According to rev-vdW-DF2, chlorine-for-sulfur substitution paired with a neighbouring sulfur vacancy within the same sulfur sublayer of free-standing 1L 2H-MoS₂ (remark: not checked against measurements) has a pair binding energy (neutral pair from neutral constituents, energy cost of separating the pair) of 0.52 eV.
At the HSE06 level, Mn substituting for W adjacent to V_Se in free-standing monolayer 2H-WSe₂ (remark: not checked against measurements) shows a pair binding energy (neutral pair from neutral constituents, energy cost of separating the pair) of 1.04 eV.